First-principles data

We ran DFT (r2SCAN) on the (001) surface of TiAu2 (I4/mmm) (4.2 Å film) and found that its E_vac − EF is 4.8 eV.